Cd3Mg2SeTe4 (Cm, monoclinic) | PET-MAD-S 1.6 (machine-learned potential) | lowest zone-center optical phonon frequency (negative if imaginary): 30.54 cm⁻¹